DFT results

AlGa3PAs3 [Pmm2, #25] | r2SCAN | formation energy -0.52 eV per atom
InSb3P2As2 [Cm, #8] | PBEsol+D3(BJ) (remark: doubtful: it includes the strain energy of another functional's geometry) | formation energy 0.18 eV per atom